Simulation summary

According to HSE06, N on C's site next to O on C's site in 4H-SiC (P63mc) (in its lowest form at each charge) (remark: its two charges lie on unlike sites or axes; not checked against measurements) has a Fermi level above E_V at which the stable charge state changes between +1 and -1, for a hydrostatic volume change of -1.5% of 2.898 eV, a Fermi level above E_V at which the stable charge state changes between +1 and -1, for a hydrostatic volume change of +1.5% of 2.811 eV, a CTL (+1/-1) referenced to the valence band edge, -2% in-plane biaxial strain on (001) of 2.957 eV, a CTL (+1/-1) referenced to the valence band edge, +2% in-plane biaxial strain on (001) of 2.496 eV, a defect level E(+1/-1) − E_v in the most stable orientation, uniaxially stressed along [100] to -1% strain of 2.853 eV and a defect level E(+1/-1) − E_v in the most stable orientation, uniaxially stressed along [100] to +1% strain of 2.824 eV.

According to ωB97M-V//ωB97X-D3(BJ), the gas-phase dissociative electron attachment e⁻ + MoO2Cl2(SMe2) → MoOCl2(SMe2) + O⁻ (remark: not checked against measurements; a ground state's spin is unsure) has a thermodynamic energy threshold E_thr at 0 K of 3.71 eV.

According to HSE06, zirconium at the hafnium position (ZrHf) in m-hafnium(IV) oxide (remark: less sure for a partly filled d or f shell; the host's gap may be too narrow) has a (0/-) defect level above the top of the valence band of 5.56 eV and a (0/-) defect level below the bottom of the conduction band of 0.12 eV.

According to CCSD(T)//ωB97X-D3(BJ), the gas-phase ion-pair formation e⁻ + ZrCp(NH2) → Zr(NH2)⁺ + Cp⁻ + e⁻ (remark: not checked against measurements) has a thermodynamic energy threshold E_thr at 0 K of 8.92 eV.

At the ωB97M-V//ωB97X-D3(BJ) level, gaseous H2S2 (name: disulfane) shows a S 3p contribution to the hole orbital after ionisation without geometry relaxation of 92 % and an RMS radius of the orbital vacated by vertical ionization of 1.6 Å.

According to r2SCAN+rVV10, a shorted capacitor of wurtzite AlN (0001) between W(110) electrodes (6 cation planes thick, bcc W strained to fit the film, abrupt single-domain model, at the interface that the polarization points toward) (remark: not checked against measurements) has an interfacial separation (outermost film cations to first electrode plane) of 2.59 Å, a Δz_buckling (first electrode layer) of 0.11 Å, a total Bader charge in the interface-side half of the electrode slab of -4.62 e/nm², a Bader atomic charge averaged over the film's outermost N atoms of -2.39 e and a greatest out-of-plane protrusion of the film's N atoms past its interfacial cation layer of -0.60 Å.

According to optB88-vdW//r2SCAN+rVV10, the reaction Co(CO)3(NO) → Co(CO)2(NO)* + CO on NH2/NH-terminated amorphous Si3N4 (4.3 NH2/nm², 4.3 NH/nm²) (1.16 nm² cell) (remark: r2SCAN+rVV10 missed its lab check on barriers; its edge-sharing tetrahedra may be unusually reactive; one patch of a glass that a learned potential made; the adsorbed and transition states count from slightly different forms of the surface; the slab has a lower form) has an activation energy from the adsorbed state of 1.00 eV.

According to scalar-relativistic r2SCAN, an isolated pair of neutral Si and Fe atoms (lowest electronic state found) has an energy difference ΔE between the second-lowest and lowest electronic configurations found at a separation of 1.1 Å of 0.43 eV, an energy difference ΔE between the second-lowest and lowest electronic configurations found at a separation of 1.2 Å of 0.56 eV, an energy difference ΔE between the second-lowest and lowest electronic configurations found at a separation of 1.3 Å of 0.17 eV, an energy difference ΔE between the second-lowest and lowest electronic configurations found at a separation of 1.4 Å of 0.69 eV, an energy difference ΔE between the second-lowest and lowest electronic configurations found at a separation of 1.5 Å of 0.52 eV and an energy difference ΔE between the second-lowest and lowest electronic configurations found at a separation of 1.6 Å of 0.25 eV.

According to GGA-PBEsol, Y-doped layered hexagonal Al0.67Sc0.33N (4.17% of cation sites, layers held flat) (stress-free, one quasi-random Al30Sc16Y2N48 cell) (remark: not checked against measurements) has a lattice parameter a of 3.460 Å and a c-axis length of 4.320 Å.

At the transition-state theory on rev-vdW-DF2//r2SCAN+rVV10 level, Mo(CO)6 adsorbed on a full inhibitor layer of aniline (bound by aniline → C6H6N* + ½ H2; 2.6 per nm²), less one molecule per cell, on bare Mo(110) (1.54 nm² cell, gas at 10 Pa) (remark: not checked against measurements; with estimated vibrations) shows a log10 of the equilibrium site occupancy (fraction of sites) by the intact molecule at 250 °C, neglecting reactions of -10.8.

According to r²SCAN, N on O's site in amorphous InGaZnO4 of low density (4.75 g/cm³) (charge 0, with N bonded to Ga at 1.88 Å, Zn at 1.92 Å, Zn at 2.03 Å) (remark: a learned potential made the glass) has a Bader partial charge on that nitrogen of -1.14 e.

According to r2SCAN with semicore states, an O atom (bonded to 3 In and 1 Zn at 2.01 to 2.47 Å) in In-Ga-Zn oxide (amorphous, 3:1:1 metal atomic ratio) (defect-free, quenched sample 3) (remark: such values missed their lab check; a learned potential made the glass) has a NQCC C_Q for ¹⁷O of -1.89 MHz.

According to PBE0-D3(BJ)/SMD//B3LYP-D4, the aqueous-phase reaction between HCl and Ti(OH)3(OTiF3) forming TiF3Cl and Ti(OH)4 (undissociated molecules at 1 mol/L in pure water, no explicit solvent) (remark: checked against only a few measurements) has a Δ_rG(25 °C) of 12.9 kJ/mol.

According to binary-encounter-Bethe (BEB) theory on Hartree-Fock orbitals with an ωB97M-V threshold, gaseous ScCl3 (name: scandium trichloride) (remark: not checked against measurements; Hartree-Fock's electronic state may differ from DFT's) has a total electron ionization cross section at 12 eV of 0.0345 Å², a total electron ionization cross section at 15 eV of 1.33 Å², a total electron ionization cross section at 20 eV of 4.59 Å², a total electron ionization cross section at 30 eV of 8.54 Å², a total electron ionization cross section at 50 eV of 11.6 Å² and a total electron ionization cross section at 70 eV of 12.2 Å².

At the ωB97X-D3(BJ) level, the transition state of the gas-phase silylation CrO2Cl2 + SiH4 → CrO2(SiH3)Cl + HCl (singlet path) shows a magnitude of ν_imag of 701 1/cm, a Cr···H separation in the additional bonding contact between the reactants of 1.82 Å, a Cr–H Mayer BO (additional inter-reactant bond) of 0.24, a Cl···Si separation in the additional bonding contact between the reactants of 2.48 Å, a Cl–Si Mayer BO (additional inter-reactant bond) of 0.39 and a Hirshfeld group charge Q of the atoms originating from the first reactant of -0.11 e.

At the r2SCAN+rVV10 level, COS/α-cristobalite SiO2(101), single-silanol density 4.9 nm⁻² (coverage 0.61 per nm², intact) (remark: this method missed its lab check) shows an adsorption energy, defined as E(adsorbate/surface) − E(surface) − E(free adsorbate) of -0.33 eV.